DFT results

- ZrO₂(1̄11) (monoclinic, clean surface), surface Zr atom (bonded to 6 O, and to F of the adsorbate; 1.6 Å below the adsorbate-free surface's top heavy atom; one of 3 alike) beside reacted NF3 (split into NO (with O from the slab, with no bond to the surface) and 3 × F (on Zr)), θ = 0.75 nm⁻²: r2SCAN+rVV10 (remark: other products may be lower) minimum bond distance r_min(Zr–O) 2.03 angstrom, longest Zr–O bond 2.25 angstrom, surface–adsorbate Zr–F bond length 2.17 angstrom